Simulation summary

1. tetragonal LiTaO3 (P4/mbm, tetragonal): MACE-MPA-0+D3(BJ) (machine-learned potential) energy relative to the R3c structure 108.7 meV/atom